{"formula": "TiFe3", "sg": "Pm-3m", "xc": "MS-B86bl", "remark": "doubtful", "cell volume per atom [Å³/atom]": 12.4}
{"formula": "AgSc5Se8", "sg": "I-4, No. 82", "xc": "HSE06", "cell volume per atom [Å³/atom]": 23.6}
{"formula": "C10H8Br2Cl2N2Pd", "sg": "P-1, No. 2", "xc": "rVV10", "computed VBM–CBM gap [eV]": 2.31}
{"formula": "Al2I6Sn", "sg": "R3, No. 146", "xc": "PBEsol+D3(BJ)", "remark": "doubtful: it includes the strain energy of another functional's geometry", "heat of formation [eV/atom]": -0.90}
{"formula": "As4BGaIn2", "sg": "I-42m, No. 121", "xc": "HISS+SOC", "computed smallest direct gap [eV]": 0.838}
{"formula": "Be2S4TeZn3", "sg": "R3m, No. 160", "xc": "PBEsol", "hole conductivity effective mass (directional harmonic mean) [m_e]": 0.358, "median ħω of optical transitions [eV]": 6.029}
{"formula": "AlPt2Ti", "sg": "Fm-3m, No. 225", "xc": "PET-OMAD-S (machine-learned potential)", "lowest zone-center optical phonon frequency (negative if imaginary) [cm-1]": -29.76}
{"formula": "AlPd2SrZn", "sg": "I-4m2, No. 119", "xc": "r2SCAN", "cell volume per atom [Å³/atom]": 20.0}
{"formula": "Si2Y", "sg": "Cmcm, No. 63", "xc": "MACE-MPA-0 (machine-learned potential)", "heat of formation [eV/atom]": -0.52}
{"formula": "Ge2N8SiTi3", "sg": "R3m, No. 160", "xc": "SevenNet-0 (machine-learned potential)", "Hill-averaged shear modulus G_H [GPa]": 108.7, "Hill Young's modulus E_H [GPa]": 280.4, "C11 [GPa]": 373.3, "C12 [GPa]": 142.8, "C13 [GPa]": 137.0, "C33 [GPa]": 416.2}
{"formula": "CdPb4S5", "sg": "I4/mmm", "case": "+2% uniaxial strain along [100], other dimensions held", "xc": "HSE06", "computed VBM–CBM gap [eV]": 1.27}
{"formula": "BaHgPbSr", "sg": "F-43m, No. 216", "xc": "HSE06", "computed VBM–CBM gap [eV]": 0.25}